When the Ca<sub>7</sub>Cd(O<sub>2</sub>)<sub>8</sub> (0 1 1) surface (space group P1) is calculated with r2SCAN, the specific surface energy is 0.70 J m⁻².
We ran r2SCAN, against HSE06's band edges on Sb<sub>Hf</sub> in Hf<sub>2</sub>(CN<sub>2</sub>)N<sub>2</sub> (space group P-3m1) and found that its donor CTL below the CB minimum is 2.24 eV, its acceptor ionization energy is 1.48 eV, its deepest defect level measured from the nearest band edge is 1.48 eV, its peak emission energy E<sub>em</sub> of the defect is 1.33 eV and its classical capture barrier is 0.60 eV.
When Pb<sub>3</sub>(SeO<sub>3</sub>)<sub>2</sub>I<sub>2</sub> (space group C2/c) is calculated with r2SCAN, the bulk modulus B<sub>0</sub> is 21 GPa.
When HfZr<sub>4</sub>C<sub>5</sub> (space group I4/mmm) is calculated with PBEsol, the elastic shear modulus is 174 GPa and the E-modulus is 420 GPa.
We ran optB86b-vdW on Pb<sub>3</sub>(BO<sub>3</sub>)<sub>2</sub> (space group C2/m) and found that its magnetic moment is 0.00 μB per atom.
When V<sub>5</sub>Ga<sub>2</sub>C<sub>3</sub> (space group R-3m) is calculated with PBEsol, the volumetric mass density is 6.49 g/cm³, the energy above the convex hull of competing phases is 0 meV per atom and the density of states at the Fermi level is 0.50 per eV per atom.
We ran r2SCAN+rVV10 on V<sub>Ga</sub><sup>0</sup> in GaAlSb<sub>2</sub> (space group R3m) (Ga-rich) and found that its formation enthalpy is 2.65 eV.
When ZrOSe (space group P2<sub>1</sub>3) is calculated with r2SCAN, the mean atomic volume is 16.6 Å3/atom.
When YAg<sub>4</sub>Ir<sub>3</sub>(SO<sub>4</sub>)<sub>8</sub> (space group C2/m) is calculated with HSE06, the calculated bandgap energy is 3.54 eV.
When the Cu<sub>2</sub>HgGeTe<sub>2</sub>S<sub>2</sub> (0 1 2) surface (space group Fmm2) is calculated with r2SCAN, the specific surface energy is 0.33 J m⁻².
We ran r2SCAN+rVV10 on MgNi7C32O32 (space group R3) (remark: the magnetic order is undecided) and found that its site magnetic moment (max.) is 0.06 Bohr magnetons, its saturation magnetisation μ_0M_s is 0.02 T and its Fermi-level spin polarization magnitude is 100 %.
We ran r2SCAN on ZrInAl (space group I4<sub>1</sub>/amd) and found that its bulk modulus B<sub>0</sub> is 100 GPa.
We ran G0W0 from r2SCAN on Ca<sub>2</sub>BiO<sub>2</sub>(AsO<sub>4</sub>) (space group Cmc2<sub>1</sub>) (start: r²SCAN) and found that its smallest direct quasiparticle gap from G0W0 on top of r2SCAN is 5.44 eV and its G₀W₀/r²SCAN gap difference E<sub>g</sub>(direct) − E<sub>g</sub>(fundamental) is 0.04 eV.
When K<sub>2</sub>U<sub>7</sub>O<sub>22</sub> (space group Pbam) is calculated with r2SCAN, the surface oxygen vacancy formation energy is 2.53 eV.
We ran r2SCAN on Co<sub>3</sub>FeS<sub>8</sub> (space group R-3) and found that its magnetic moment is 0.25 μB per atom.
We ran r2SCAN on the Ge<sub>3</sub>Te<sub>4</sub> (10-17) surface (space group R-3m) and found that its workfunction is 4.97 eV.
We ran HSE06 on Zn<sub>2</sub>Mn<sub>2</sub>Nb<sub>2</sub>O<sub>9</sub> (space group P-3c1) and found that its site magnetic moment (max.) is 4.21 Bohr magnetons, its saturation magnetisation μ_0M_s is 0.00 T and its E(lowest non-FM order) − E(FM) is -45 meV per magnetic atom.
We ran HSE06 on Cs2AuBr5 (space group I4mm) and found that its calculated smallest direct band-gap energy E<sub>g</sub>,dir is 1.76 eV and its bandgap calculated with spin–orbit coupling (SOC) is 1.44 eV.
When the La<sub>3</sub>PdCu<sub>3</sub> (0 0 1) surface (space group Cmcm) is calculated with r2SCAN, the specific surface energy is 0.94 J m⁻².
We ran HSE06 on Sc2Mo3O12 (space group Pbcn) and found that its calculated bandgap energy is 5.15 eV.
When Ba<sub>24</sub>SnNb<sub>15</sub>O<sub>64</sub> (space group R3m) is calculated with r2SCAN, the mean atomic volume is 17.5 Å3/atom.
We ran r2SCAN on the sillenite-type Bi<sub>12</sub>AlO<sub>20</sub> (2 1 1) surface and found that its specific surface energy is 0.46 J m⁻².
When the C14 FeBe<sub>2</sub> (11-21) surface is calculated with r2SCAN, the specific surface energy is 3.05 J m⁻².
When BaPd<sub>2</sub>Zn<sub>2</sub> (space group I4/mmm) is calculated with r2SCAN, the mean atomic volume is 21.2 Å3/atom.
When perovskite MnVO<sub>3</sub> is calculated with r2SCAN+U, the surface oxygen vacancy formation energy is 1.86 eV.
When Ba<sub>2</sub>B<sub>2</sub>O<sub>5</sub> (space group P2<sub>1</sub>/c) is calculated with r2SCAN, the magnetic moment is 0.00 μB per atom.
We ran HSE06, as a correction to r2SCAN on the LiNbO3-type MgSnO<sub>3</sub> (11-20) surface (against: InP) and found that its HSE06-calculated ionization energy (IE) is 9.04 eV and its electron affinity (EA) from the HSE06 hybrid functional is 4.89 eV.
When SrCu9Sn4 (space group I4/mcm) is calculated with r2SCAN, the mean atomic volume is 16.4 Å3/atom.
We ran r2SCAN on Pd<sub>3</sub>Ge<sub>2</sub> (space group Cmcm) and found that its elastic shear modulus is 48 GPa and its E-modulus is 129 GPa.
When Cr<sub>Al</sub> in Al<sub>2</sub>Mo<sub>3</sub>O<sub>12</sub> (space group Pbcn) is calculated with the study of a defect (r2SCAN, against HSE06's band edges), the mid-gap defect formation energy in the most favourable chemical-potential limit is 0.06 eV.
When GdMnAl4 (space group Pmma) is calculated with r2SCAN, the magnetic moment is 0.88 μB per atom.
We ran band alignment in G0W0 (on r2SCAN's bands) on the orthorhombic KClO<sub>4</sub> (0 0 1) surface and found that its E<sub>vac</sub> − E<sub>VBM</sub> (G0W0, lowest-energy surface) is 10.09 eV and its E<sub>vac</sub> − E<sub>CBM</sub> (G0W0, most stable face) is -0.19 eV.